DFT results

According to r2SCAN+U, Bi₂CoGaO₆ [Cm, No. 8] has a K_0 of 88 GPa. According to r2SCAN meta-GGA, SrGa₂Sb₂O₇ [R32, No. 155] has a K_0 of 58 GPa. At the r2SCAN+U+rVV10 level, CdI2-type VI₂ shows a K_0 of 20 GPa. Measurements on it find a bulk modulus of 27.4 GPa. According to r2SCAN+U, Fe₂WO₆ [Pnnm, No. 58] has a K_0 of 138 GPa. According to r2SCAN meta-GGA, Y7S8 [Fm-3m] has a K_0 of 85 GPa. According to r2SCAN meta-GGA, Sr₂RhPtAl₄ [Amm2, No. 38] has a K_0 of 62 GPa. According to r2SCAN meta-GGA, V₄Cr₃Rh [P4/mmm, No. 123] has a K_0 of 149 GPa. According to r2SCAN meta-GGA, YbPt [Pnma] has a K_0 of 94 GPa. At the r2SCAN meta-GGA level, SrMnNiGe₂ [I4̄m2, No. 119] shows a K_0 of 73 GPa. According to r2SCAN meta-GGA, Y₂ScZr₃N₆ [C2/m, No. 12] has a K_0 of 221 GPa. According to r2SCAN+rVV10, Sc2Te3 [C2/c] has a K_0 of 44 GPa. At the r2SCAN meta-GGA level, CoAl₁₂ [Im3̄, No. 204] shows a K_0 of 96 GPa. At the r2SCAN meta-GGA level, ScZnGaGe [Pmmm, No. 47] shows a K_0 of 85 GPa. At the r2SCAN meta-GGA level, Rh₂GaSi [P4/mmm, No. 123] shows a K_0 of 209 GPa. At the r2SCAN meta-GGA level, MgZn₄Ga₄ [I4/mmm, No. 139] shows a K_0 of 69 GPa. At the r2SCAN meta-GGA level, SrIr₄Ga₂Ge₄ [I4̄2m, No. 121] shows a K_0 of 152 GPa.